compound & symmetry & case & method & remark & result \\
\hline
BiSbSTe$_{2}$ & - & $\mathrm{P_{Te}}$ defect (next to 2 Bi and 1 Sb) in a sheet, P doping level: 12.5% & hybrid DFT (HSE06) & doubtful & net spin moment of the cell 0.500 μB; largest spin moment on one atom 0.064 μB \\
HfZrP$_{2}$Cl$_{2}$ & #6 & - & r2SCAN+rVV10 & doubtful & hole mass (harmonic mean over directions) 1.373 m_e \\
intermetallic NiAgIn$_{3}$ & #156 & - & PET-OMat-S (machine-learned potential) & - & bulk modulus 68 GPa \\
AlPN$_{2}$ & #12 & 2D sheet, 2 ML & PW91 & - & ionization potential 5.73 eV \\
B2CSe & R3m & sheet, 2 layers & DFT-PBE & doubtful & ionization potential 3.84 eV \\
(11-20) Ga$_{3}$NPAs surface & #156 & 7.5 Å thick film & DFT-PBE & - & mean distance to the nearest neighbour 2.162 Å; distance between the film's outermost nuclei 6.662 Å; shortest distance between two atoms 1.890 Å \\
titanium vanadium silicide (TiVSi$_{4}$) & #38 & (010)-oriented surface, 6.9 Å thick film & DFT-PBEsol & - & surface energy 2.02 J/m2 \\
(111) L12 AuCu$_{3}$ surface & #221 & 8.6 Å thick film & MS2 & doubtful: it includes the strain energy of another functional's geometry & surface energy 1.46 J/m2 \\
tantalum tungsten selenide (TaWSe$_{4}$) & #187 & $\mathrm{Sc_{Ta}}$ defect, site fraction 1/4 & PBE+D3(BJ) & - & density of states within about 0.4 eV of the Fermi level 0.301 states/eV per atom \\
HfZrIn2 & P21/m & (010) surface, 10.2 Å film & DFT-PBEsol & - & work function 3.91 eV \\
calcium carbide (CaC$_{2}$) & #139 & (001)-oriented surface, 9.5 Å thick film & hybrid DFT (HSE06) & - & calculated band gap 3.15 eV \\
1T-HfSe$_{2}$ & #164 & $\mathrm{Sb_{Se}}$ defect, site fraction 1/18 & r2SCAN0 & - & largest spin moment on one atom 0.246 μB \\
SiGe$_{5}$N$_{8}$ & #6 & $\mathrm{B_{Ge}}$ defect (site 3 of 5), site fraction 1/10 & DFT-PBE & doubtful: the moment doesn't fit the electron count, so bands are partly filled on this k-mesh & net spin moment of the cell 0.852 μB; largest spin moment on one atom 0.242 μB \\
hafnium zirconium niobium nitride (HfZrNbN$_{3}$) & #107 & (110)-oriented surface, 6.7 Å thick film & PW91 & doubtful: it includes the strain energy of another functional's geometry & surface energy 1.44 J/m2 \\
ScNbN2Br2 & Pmm2 & sheet, 2 layers & LAK & doubtful & electron affinity 6.93 eV \\
scandium gallium oxide (ScGaO$_{3}$) & #161 & $\mathrm{V_{Sc}}$[0] defect, 40-site supercell & DFT-PBEsol & - & net spin moment of the cell 3 μB; largest spin moment on one atom 0.420 μB \\
(110) intermetallic LiIrGa$_{2}$ surface & #225 & 8.5 Å thick film & DFT-PBEsol & - & density of states within about 0.2 eV of the Fermi level 0.399 states/eV per atom \\
BiSbTe$_{3}$ & #10 & 2D sheet, 1-layer & PBE+D3 & - & electron affinity 4.09 eV \\
(001) Ta$_{4}$InTe$_{4}$Se$_{4}$ surface & #216 & 16.5 Å thick film & DFT-PBEsol & - & surface energy 0.27 J/m2 \\
InSbTe$_{3}$ & #160 & 2D sheet, 1-layer & PBE+D3 & doubtful: it includes the strain energy of another functional's geometry & formation energy -0.13 eV/atom \\
GaAlN2 & P3m1 & neutral Al vacancy, 36-atom cell & DFT (LDA) & doubtful: the moment doesn't fit the electron count, so bands are partly filled on this k-mesh & net spin moment of the cell 1.724 μB; largest spin moment on one atom 0.335 μB \\
Pb$_{2}$SSe & #129 & $\mathrm{Se_{Pb}}$[0] defect (next to 1 S and 5 Se), 32-site supercell & rev-vdW-DF2 & - & mean outward shift of the defect site's first shell of neighbours -0.002 Å; largest shift of a host atom 0.320 Å \\
tantalum niobium carbide (Ta$_{3}$Nb$_{2}$C$_{5}$) & #166 & - & PET-OMAD-S (machine-learned potential) & - & bulk modulus 291 GPa \\
rubidium thallium oxide (RbTlO) & #129 & (100)-oriented surface, 5.1 Å thick film & DFT-PBEsol & - & ionization potential 3.70 eV \\
HfZr2TiN2 & Amm2 & (010) surface, 11.5 Å film & PET-OMAD-S (machine-learned potential) & - & surface energy 2.12 J/m2 \\
MoGeSi & #107 & $\mathrm{Mn_{Mo}}$ defect, site fraction 1/9 & DFT-PBEsol & - & substitution energy 0.99 eV \\
(11-20) PtSeTe surface & #156 & 7.8 Å thick film & DFT-PBEsol & - & mean distance to the nearest neighbour 2.509 Å; distance between the film's outermost nuclei 5.948 Å; shortest distance between two atoms 2.418 Å \\
niobium cobalt telluride (NbCoTe$_{2}$) & #14 & 2D sheet, 2 ML & DFT (r2SCAN) & - & work function 4.54 eV \\
(010) In$_{4}$P$_{3}$As surface & #8 & 6.3 Å thick film & HSE06@PBE & - & electron affinity 3.97 eV \\
ZnCdSn$_{2}$As$_{2}$P$_{2}$ & #1 & - & DFT (r2SCAN) & - & transverse speed of sound in a polycrystal 2.552 km/s; elastic Debye temperature 288.0 K \\
hafnium zirconium oxide (HfZrO$_{4}$) & #88 & (110)-oriented surface, 5.4 Å thick film & DFT-PBEsol & - & electron affinity 2.44 eV \\
(111) intermetallic LaIn$_{3}$ surface & #221 & 8.2 Å thick film & DFT (LDA) & - & density of states within about 0.2 eV of the Fermi level 0.865 states/eV per atom \\